Q: What does r2SCAN+rVV10//rev-vdW-DF2 give for the decomposition of surface-bound (CH3)2NNH2 to surface-bound CH3N(CH2)NH2 and H on Mo(110) with 10.7 coadsorbed O atoms per nm² (slab cell with a surface area of 1.12 nm²) (remark: the same calculation in rev-vdW-DF2 missed its lab check on clean surfaces' barriers; the layer has a lower arrangement that the search missed; the barrier may be too high, as the path starts above the reactants' lowest state; the layer rearranges into a higher form than its reference, and a lower one may exist)?
A: The E_TS(covered) − E_TS(clean), both relative to the gas phase is 0.95 eV.

Q: What does optB88-vdW//rev-vdW-DF2 give for N2O* → N2* + O* on Ru(0001) precovered with 1.3 dmbd nm⁻² (1.59 nm² cell, dmbd: 2,3-dimethylbutadiene) (remark: the same calculation in rev-vdW-DF2 missed its lab check on clean surfaces' barriers; the clean surface's value is doubtful; the clean surface's cell may differ in width)?
A: The E_TS(covered) − E_TS(clean), both relative to the gas phase is -0.05 eV.